{"compound": "amorphous InGaZnO4", "system": "Ga atom (bonded to 5 O; 3.02 Å from the defect) at interstitial H (charge +1; as a hydroxyl; nearest metals In at 2.6 Å, In at 2.7 Å, Ga at 3.0 Å, Ga at 3.0 Å and Zn at 3.4 Å)", "method": "r²SCAN", "remark": "such values missed their lab check; a learned potential made the glass", "quadrupole coupling C_Q of ⁷¹Ga [MHz]": 13.2, "field-gradient asymmetry η": 0.71}